Computed values

formula; system; method; remark; ⁶⁷Zn quadrupolar coupling constant C_Q [MHz]
amorphous InGaZnO₄ with a low mass density of 4.75 g cm⁻³; "Zn atom (bonded to 3 O; to 4 O without the defect; 3.26 Å from the defect) at an O vacancy holding two H (charge +2; as one H on metal and a hydroxyl; the missing O was bonded to 2 In and 1 Zn; nearest metals In at 2.0 Å, Zn at 2.5 Å, Zn at 2.8 Å, Zn at 3.7 Å and Ga at 4.0 Å)"; HSE06 on r2SCAN geometries; "such values missed their lab check; a learned potential made the glass; includes a lasting rearrangement of the glass"; 51.3